When KCuZrSe3 (space group Cmcm) is calculated with DFT (PBE), the density ρ is 4.78 g/cc and the cohesion energy is 4.21 eV/atom. When CaCr2O4 (phase not stated) is measured, the density is 4.8 g/cm³ (pycnometry). We ran r2SCAN+U on CaCr2O4 (space group P21/m) and found that its density ρ is 4.22 g/cc. When ZrCrGe (space group P4/nmm) is calculated with r2SCAN meta-GGA, the density ρ is 6.90 g/cc, the energy relative to competing phases is -36 meV per atom, the cohesion energy is 4.97 eV/atom and the density of states at the Fermi level is 0.35 per eV per atom. When KV2F5 (space group Imm2) is calculated with r2SCAN+U, the density ρ is 2.77 g/cc and the energy relative to competing phases is 246 meV per atom. When Tl2PdSe2 (space group Cmc21) is calculated with r2SCAN+rVV10, the density ρ is 8.44 g/cc, the energy relative to competing phases is 38 meV per atom and the cohesion energy is 3.31 eV/atom. When WReCl7 (space group C2/m) is calculated with r2SCAN+U+rVV10, the density ρ is 4.71 g/cc and the energy relative to competing phases is 9 meV per atom. When CaMgRh2In2 (space group P21/m) (NM calculation) is calculated with r2SCAN meta-GGA, the density ρ is 6.87 g/cc, the cohesion energy is 3.75 eV/atom and the density of states at the Fermi level is 0.50 per eV per atom. In the lab, K2PdBr4 (P4/mmm) shows a density of 3.559 g/cm³. We ran optB86b-vdW on K2PdBr4 (space group P4/mmm) and found that its density ρ is 3.65 g/cc and its energy relative to competing phases is -15 meV per atom. When LiTiO2 (Fm-3m) is measured, the density is 3.8 g/cm³ (powder, cubic, disordered Li and Ti). We ran r2SCAN+U on LiTiO2 (space group I41/a) and found that its density ρ is 3.80 g/cc and its energy relative to competing phases is 19 meV per atom. We ran r2SCAN meta-GGA on Eu3Cu2P2N (space group R-3m) and found that its density ρ is 7.29 g/cc, its energy relative to competing phases is 27 meV per atom, its cohesion energy is 4.27 eV/atom and its density of states at the Fermi level is 1.03 per eV per atom. When CsAlF3 (space group Fm-3m) is calculated with r2SCAN meta-GGA, the density ρ is 4.09 g/cc, the energy relative to competing phases is 310 meV per atom and the cohesion energy is 4.41 eV/atom. When TlInSnTe4 (space group I-4) is calculated with r2SCAN+rVV10, the density ρ is 6.01 g/cc, the energy relative to competing phases is 74 meV per atom and the cohesion energy is 2.92 eV/atom. When BeO (P63mc) is measured, the cohesive energy is 1175 kJ/mol (atomization energy of the solid, per formula unit). When BeO (α, P63mc) is measured, the density is 3.01 g/cm³. We ran r2SCAN meta-GGA on zinc-blende BeO and found that its density ρ is 3.04 g/cc, its energy relative to competing phases is 7 meV per atom and its cohesion energy is 6.29 eV/atom. We ran r2SCAN+rVV10 on K3Au3Sb2 (space group R-3m) and found that its density ρ is 6.71 g/cc and its cohesion energy is 2.98 eV/atom. When AgCo3CrSe5 (space group Cm) is calculated with r2SCAN meta-GGA, the density ρ is 5.89 g/cc and the cohesion energy is 3.70 eV/atom. When YNi2Ge2 (space group I4/mmm) (no spin) is calculated with DFT (PBE), the density ρ is 7.17 g/cc, the cohesion energy is 4.93 eV/atom and the density of states at the Fermi level is 0.66 per eV per atom. In experiments on MgGeP2 (sphalerite, F-43m), the density is 2.92 g/cm³ (298 K, X-ray). We ran r2SCAN meta-GGA on MgGeP2 (space group Pna21) and found that its density ρ is 2.98 g/cc and its cohesion energy is 3.49 eV/atom. We ran r2SCAN+rVV10 on Na2PtO2 (space group Immm) and found that its density ρ is 7.03 g/cc, its energy relative to competing phases is 59 meV per atom and its cohesion energy is 4.01 eV/atom. In the lab, NaBi (P4/mmm) shows a density of 6.65 g/cm³ (X-ray). We ran r2SCAN meta-GGA on NaBi (space group I41/amd) and found that its density ρ is 6.63 g/cc, its energy relative to competing phases is 92 meV per atom, its cohesion energy is 1.97 eV/atom and its density of states at the Fermi level is 0.43 per eV per atom. We ran r2SCAN meta-GGA on GdFe4Ga2Al6 (space group Immm) and found that its density ρ is 5.93 g/cc, its energy relative to competing phases is 20 meV per atom, its cohesion energy is 4.18 eV/atom and its density of states at the Fermi level is 0.49 per eV per atom. When LaBr (space group P-3m1) is calculated with vdW-DF-cx, the density ρ is 4.85 g/cc, the energy relative to competing phases is 226 meV per atom and the density of states at the Fermi level is 0.27 per eV per atom. When SrPa2O6 (space group I4/mmm) is calculated with r2SCAN meta-GGA, the density ρ is 8.68 g/cc, the energy relative to competing phases is 21 meV per atom and the cohesion energy is 7.33 eV/atom. When As4Se2S2 (space group C2/c) is calculated with r2SCAN+rVV10, the density ρ is 4.15 g/cc, the energy relative to competing phases is 7 meV per atom and the cohesion energy is 3.11 eV/atom. We ran DFT (PBE) on WSCl4 (space group P-1) and found that its density ρ is 2.60 g/cc, its energy relative to competing phases is 1 meV per atom and its cohesion energy is 3.72 eV/atom.